DFT results

rev-vdW-DF2 run on Ni3Sn-type InTi3 (remark: doubtful) finished: density of states within about 0.2 eV of the Fermi level = 0.854 states/eV per atom
optB88-vdW run on Cr2W4CN (P-3m1) (remark: doubtful) finished: density of states within about 0.2 eV of the Fermi level = 0.694 states/eV per atom
revPBE run on Ru2BaP2 (I4/mmm) finished: density of states within about 0.2 eV of the Fermi level = 0.348 states/eV per atom
rSCAN run on Co3Ru (R-3m), -3% biaxial strain in the (0001) plane finished: density of states within about 0.2 eV of the Fermi level = 1.074 states/eV per atom, mean Fermi velocity = 3.479 10⁵ m/s, spin polarisation near the Fermi level = -28.46 %, largest spin moment on one atom = 1.857 μB
LDA run on Co4Ir2TiW (Amm2) finished: density of states within about 0.2 eV of the Fermi level = 0.791 states/eV per atom
GGA-PBE run on ordered W0.5Mo0.5N (P-3m1), -1.5% biaxial strain in the (0001) plane, other dimensions held finished: density of states within about 0.2 eV of the Fermi level = 0.439 states/eV per atom, mean Fermi velocity = 7.400 10⁵ m/s, energy relative to the unstrained cell = 12.24 meV/atom, mean in-plane stress, positive in tension = -13.10 GPa
LDA run on L12 ZrIr3 (Pm-3m), +1% biaxial strain in the (001) plane finished: density of states within about 0.2 eV of the Fermi level = 0.726 states/eV per atom, mean Fermi velocity = 4.981 10⁵ m/s
rSCAN run on Fe3Ni2 (Fmmm), +1% biaxial strain in the (001) plane finished: density of states within about 0.2 eV of the Fermi level = 0.750 states/eV per atom, spin polarisation near the Fermi level = -63.82 %, largest spin moment on one atom = 2.774 μB; vs measured: unstrained Fe0.6Ni0.4 (alloy, Fm-3m): ordered moment = 2.44 μB (polycrystal, for Fe, 298 K, disordered, neutron scattering)
GGA-PBEsol run on MnCu5 (P2/m) finished: density of states within about 0.2 eV of the Fermi level = 0.469 states/eV per atom, spin polarisation near the Fermi level = -34.88 %, largest spin moment on one atom = 3.335 μB
PW91 run on HfMoN2 (P-3m1) finished: density of states within about 0.2 eV of the Fermi level = 0.289 states/eV per atom
PBEsol+SOC run on SnGe3 (P3m1), +4.5% shear strain between [1-100] and [0001] finished: density of states within about 0.2 eV of the Fermi level = 0.103 states/eV per atom
LAK run on Mg3Pd2 (P-3m1) finished: density of states within about 0.2 eV of the Fermi level = 0.364 states/eV per atom
r²SCAN run on FeCuOS (P3m1) (remark: not the ground state) finished: density of states within about 0.2 eV of the Fermi level = 0.493 states/eV per atom, mean Fermi velocity = 1.996 10⁵ m/s, spin polarisation near the Fermi level = -46.82 %, largest spin moment on one atom = 3.515 μB
rev-vdW-DF2 run on HfSiCSn (R3m) finished: density of states within about 0.2 eV of the Fermi level = 0.550 states/eV per atom, mean Fermi velocity = 3.598 10⁵ m/s
GGA-PBEsol run on VBiTe4 (Cmmm), at 0.5 GPa finished: density of states within about 0.2 eV of the Fermi level = 0.926 states/eV per atom, spin polarisation near the Fermi level = 34.50 %, largest spin moment on one atom = 1.366 μB
LDA run on Pb2CGe (P3m1) (remark: doubtful) finished: density of states within about 0.2 eV of the Fermi level = 0.335 states/eV per atom, mean Fermi velocity = 4.438 10⁵ m/s